We ran PBEsol+D3 on STe2Zn3 in P3m1 (under uniaxial strain of +1% in the [1-100] direction) and found that its directionally averaged hole effective mass (harmonic mean) is 0.251 m0. When BaCaHN in P63mc (under uniaxial strain of +2.4% in the [0001] direction) is calculated with DFT-LDA (remark: doubtful), the directionally averaged hole effective mass (harmonic mean) is 1.756 m0. We ran DFT-LDA on Ba2SrPbS4 in P2/m (on the lattice of Ba2SrCaS4) (remark: doubtful) and found that its directionally averaged hole effective mass (harmonic mean) is 0.471 m0. When α-quartz GeO2 (under uniaxial strain of -3% in the [0001] direction, other dimensions fixed) is calculated with r2SCAN meta-GGA (remark: doubtful), the directionally averaged hole effective mass (harmonic mean) is 3.658 m0. When AlO in P41212 (cell parameters taken from GaO) is calculated with r2SCAN meta-GGA, the directionally averaged hole effective mass (harmonic mean) is 1.995 m0, the Hill-averaged shear modulus G_H is 45.38 GPa, the Hill Young's modulus E_H is 115.2 GPa, the c11 is 110.4 GPa and the c12 is 67.69 GPa. When In4S4Sn in Pa-3 is calculated with DFT-LDA, the directionally averaged hole effective mass (harmonic mean) is 0.451 m0. When beta′-MoO3 in P21/c is calculated with DFT (PBEsol) (remark: doubtful), the directionally averaged hole effective mass (harmonic mean) is 2.560 m0. When ordered AlI0.5Br0.5 in C2/m (cell parameters taken from Ga2IBr) is calculated with r2SCAN+D3(BJ), the directionally averaged hole effective mass (harmonic mean) is 0.318 m0. We ran DFT (PBEsol) on Ba3Ga2O6 in R-3c and found that its directionally averaged hole effective mass (harmonic mean) is 2.921 m0. We ran r2SCAN meta-GGA on Cl6Mn2Pb in P-31m (under uniaxial strain of +2% in the [0001] direction) (remark: doubtful) and found that its directionally averaged hole effective mass (harmonic mean) is 1.520 m0. We ran r2SCAN meta-GGA on ZnMg4SeTe4 in Imm2 and found that its directionally averaged hole effective mass (harmonic mean) is 0.491 m0. We ran r2SCAN meta-GGA on Li2CrBr4 in C2/m (-0.8% biaxial strain in the (010) plane) and found that its directionally averaged hole effective mass (harmonic mean) is 3.037 m0, its maximum local spin moment is 3.782 μ_B, its strain-induced change in total energy is 0.413 meV atom⁻¹ and its avg. in-plane stress (+ = tension) is -0.333 GPa. When CCuNO in Cm (under uniaxial strain of +2.4% in the [010] direction) is calculated with TASK (remark: doubtful), the directionally averaged hole effective mass (harmonic mean) is 4.390 m0. We ran r2SCAN meta-GGA on MgNa2S4Sn in P-42m (cell parameters taken from MgAg2SnS4) (remark: doubtful: two programs disagree under PBEsol) and found that its directionally averaged hole effective mass (harmonic mean) is 1.701 m0. We ran GLLB-SC on CdMg2S2Te in Cmc21 (remark: doubtful) and found that its directionally averaged hole effective mass (harmonic mean) is 2.233 m0. We ran r2SCAN meta-GGA on Cl4GeRb2 in C2/m and found that its directionally averaged hole effective mass (harmonic mean) is 1.786 m0. We ran DFT (PBEsol) on Al2S2Se3 in Cm (under uniaxial strain of +2% in the [010] direction, other dimensions fixed) and found that its directionally averaged hole effective mass (harmonic mean) is 1.483 m0, its strain-induced change in total energy is 2.566 meV atom⁻¹ and its longitudinal stress in uniaxial tension (+) or compression (−) is 2.124 GPa. We ran r2SCAN meta-GGA on B3CsS5 in P1 (under uniaxial strain of +1.5% in the [100] direction) and found that its directionally averaged hole effective mass (harmonic mean) is 2.133 m0, its strain-induced change in total energy is 0.882 meV atom⁻¹ and its longitudinal stress in uniaxial tension (+) or compression (−) is 0.824 GPa. When AlAsIn2P2 in Cm is calculated with r2SCAN meta-GGA, the directionally averaged hole effective mass (harmonic mean) is 0.221 m0, the Hill-averaged shear modulus G_H is 37.34 GPa, the Hill Young's modulus E_H is 95.33 GPa, the Hill-averaged Poisson ratio is 0.277 and the empirically predicted hardness H_V is 5.638 GPa. When NaLiSnTeO6 in R3 is calculated with WC (remark: doubtful), the directionally averaged hole effective mass (harmonic mean) is 5.324 m0. We ran DFT-LDA on CdMgO4Zn2 in Cmmm (remark: doubtful) and found that its directionally averaged hole effective mass (harmonic mean) is 0.813 m0. When H3PSe4 in Cm is calculated with PBEsol+D3(BJ), the directionally averaged hole effective mass (harmonic mean) is 1.206 m0. We ran GAM on Cl5H2In in P1 (remark: doubtful) and found that its directionally averaged hole effective mass (harmonic mean) is 2.791 m0. We ran r2SCAN meta-GGA on Cd2Ge3O8 in C2/m (+2.4% uniaxial strain along [100]) (remark: doubtful) and found that its directionally averaged hole effective mass (harmonic mean) is 1.927 m0.